First-principles data

compound  symmetry  case  theory  remark  surface energy σ [J/m^2]  experimental value
hexagonal SiC (11-20)  P-6m2  7.7 Å film  MEAM (force field)  -  3.32  SiC (hexagonal, P63mc): mean surface energy = 3 J/m²
monoclinic BaGa2As2 (010)  P21/c  19.7 Å film  PBE+D4  doubtful: it includes the strain energy of another functional's geometry  0.95  -
orthorhombic TaWSi4 (010)  Cmmm  15.9 Å film  GGA-PBE  -  2.22  -
hexagonal CoCu (10-10)  P63/mmc  6.4 Å film  PET-OMat-S (machine-learned potential)  -  1.80  -